Simulation summary

VSiF6 in R-3 was studied in r2SCAN+U, where its electron band mass equals 4.20 m_0.
Mn15CrO32 in C2/m was studied in r2SCAN+U, where its saturation magnetic polarisation Js equals 1.04 T.